Calculated properties

compound	symmetry	system	method	result
Mo₄TaN₅	Amm2	neutral vacancy on the Mo sublattice (site 4 of 4), periodic cell with 50 atoms	DFT-PBEsol	N(E) within ~0.4 eV of EF 0.432 states/eV per atom
BiSrLi	P4/nmm	-	DFT-r2SCAN	E_form -1.00 eV per atom